First-principles data

r2SCAN+rVV10 with HSE06 band edges gives Cu₃AsS₄ (110) on top of AlN (101̄0) a valence band offset E_v(Cu₃AsS₄) − E_v(AlN) of 1.72 eV and a conduction band offset E_c(Cu₃AsS₄) − E_c(AlN) of -2.95 eV.